compound	space group	system	theory	remark	result
aqueous cleavage of the Si-O bond of Si(NH2)2(OH)-OSiH3 (a cluster model of silicon oxynitride) by HO2⁻ (keeping its O-O bond)	-	3 additional explicit water molecules, 1 M etchant, associative pathway, not the lowest path found	r²SCAN-D4/SMD//B3LYP-D4	this method missed its lab check	effective activation Gibbs energy at 25 °C (maximum rise above the lowest preceding minimum, reactants included) 66.7 kJ mol⁻¹
hafnon (HfSiO4)	-	Hf-site Pb (Pb_Hf)	HSE06 hybrid DFT	a further charge may be stable	maximum stable charge state 0.00 e; lowest charge state that is stable -2 e
aqueous [WOF2(OH)2]⁻	-	distorted trigonal bipyramidal, doublet	B3LYP-D4/C-PCM with no outer waters	-	bond distance d(O–H) for the H with the most positive atomic charge 0.971 Å; vibrational ZPE 87.0 kJ mol⁻¹; number of atoms coordinated to W 5
Rh atom dissolved interstitially in amorphous Ga2O3	-	in charge state +2, mean value across supercells	HSE06 on r²SCAN geometries	not checked against measurements; a learned potential made the glass; may be too low, as a lower state was found	barrier to diffuse 10 Å from its lowest-energy site 3.37 eV
bilayer of GaSe-type GaInS2 (S-Ga-In-S from the bottom) on SnSe2 sliding from AbC AbbA to AbC BccB stacking	-	stacking written from the bottom layer up, anion sites capitalized, lattice mismatch fully accommodated by strain	DFT-LDA	not checked against measurements; the LDA lacks long-range dispersion	interlayer binding energy (in AbC AbbA stacking) 10.54 meV/Å²
sinoite (Si2N2O)	-	oxygen–silicon divacancy (V_O–V_Si), ground-state configuration in each charge state	HSE06 hybrid DFT	the supercell may bias an open shell's anisotropy; not checked against measurements	CTL (-1/-2) referenced to the valence band edge, cell volume changed hydrostatically by -1.5% 3.144 eV; CTL (-1/-2) referenced to the valence band edge, cell volume changed hydrostatically by +1.5% 3.027 eV; (-1/-2) charge transition level above the VBM at -2% biaxial strain in the (001) plane 3.105 eV; (-1/-2) charge transition level above the VBM at +2% biaxial strain in the (001) plane 3.092 eV; CTL (-1/-2) referenced to the valence band edge at -1% strain, uniaxial loading along [100] 3.080 eV; CTL (-1/-2) referenced to the valence band edge at +1% strain, uniaxial loading along [100] 3.081 eV
the aqueous cleavage of the Si-Si bond of Si(OH)2-Si on an edge of a ten-atom cage cut from silicon and capped with H, as on a (100) face (a cluster model of silicon) by acid hydrolysis with H3O⁺	-	3 further explicit waters, etchant at 1 mol/L, direct path with no adduct	ωB97M-V/SMD//B3LYP-D4	this method missed its lab check; probably too high, as the hydronium must stay beside the bond	free energy of the pre-reaction complex with respect to the isolated reactants at 25 °C 32.9 kJ mol⁻¹; ΔG‡ relative to separated reactants at 25 °C (TS1: Si–O forming, Si–Si breaking, H transfer) 120.3 kJ mol⁻¹; ΔG(INT) relative to isolated reactants (bond cleaved, new group on central atom, T = 25 °C) 116.0 kJ mol⁻¹; relative Gibbs energy of the post-reaction complex (25 °C, separated reactants as zero) -51.9 kJ mol⁻¹
monoclinic HfO2	P21/c	F on O's site next to Nb on Hf's site, charge +1, spin 1/2, on the O site with 3 Hf at a mean 2.08 Å, about C1 symmetry, nucleus: Hf with 7 O at 2.03 to 2.28 Å, 3.35 Å from the atom with the most spin	PBEsol on HSE06 geometries	hardly checked against measurements for such a metal; the isotropic part lacks core polarization	A_iso(¹⁷⁷Hf) 13.1 MHz; dipolar ¹⁷⁷Hf hyperfine coupling constant T (A∥ = a_iso + 2T) 0.56 MHz
amorphous In-Ga-Zn oxide (In:Ga:Zn = 3:2:1)	-	In atom (bonded to 5 O and 1 H; to 6 O without the defect; 2.20 Å from the defect) at an O vacancy holding one H (charge -1; as H on metal; the missing O was bonded to 2 In, 1 Ga and 1 Zn; nearest metals Zn at 1.8 Å, Ga at 2.0 Å, In at 2.2 Å, In at 2.6 Å and In at 3.3 Å)	r2SCAN meta-GGA	such values missed their lab check, which had only other elements; a learned potential made the glass; it may ionize in a larger cell; metals trap two of the electrons, and in HSE06 such forms are almost never as stable as charge +1; includes a lasting rearrangement of the glass	quadrupole coupling constant C_Q of ¹¹⁵In 247 MHz; asymmetry parameter η of the electric field gradient tensor 0.13
MgZnSe2	P-4m2	Sn on Se's site, an ordered alloy	r²SCAN+rVV10 with HSE06 band edges	the host's gap may be too narrow	(+/0) defect level above the top of the valence band 1.32 eV; (+/0) defect level below the bottom of the conduction band 1.62 eV; (0/-) defect level above the top of the valence band 2.03 eV; (0/-) defect level below the bottom of the conduction band 0.92 eV
GaAs	-	Ga-site Pd (Pd_Ga), N↑ − N↓ equivalent to 3 μB at q = 0 and 2 μB at q = -1	HSE06 hybrid DFT	the spin is unsure	ΔQ (0/-1) 3.14 amu^½ Å; max. atomic displacement, 0/-1 0.13 Å
alpha-cristobalite SiO2 (101) surface carrying 4.9 × 10¹⁴ single silanols/cm²	-	band of the rock of CH3 bonded to C (the lower in wavenumber of 2 such; 4 modes per cell) at the reacting site after the step O-H* + Ru(EtCp)(dmpd) → O-Ru(dmpd)* + EtCpH (dmpd = 2,4-dimethylpentadienyl), lateral cell size 1.6 nm²	r²SCAN+rVV10	such values missed their lab check in r2SCAN+rVV10; the product may have lower forms	minimum harmonic wavenumber among the band's modes 993 cm-1; highest harmonic frequency in the band 1042 cm-1